o-hafnium(IV) oxide (#29), complex formed by a Ti atom occupying a Hf lattice site and an O self-interstitial, charge +1, spin 1/2, about C1 symmetry, nucleus: O with 3 Hf at 2.06 to 2.14 Å, 2.59 Å from the atom with the most spin / r2SCAN on HSE06 geometries (remark: this charge is never the stable one; the electron may be partly the host's own; in a test radical the isotropic part was over 25% off the all-electron value) / a_iso(¹⁷O) -6.76 MHz / anisotropic ¹⁷O hyperfine coupling constant b (A∥ = a + 2b) -4.80 MHz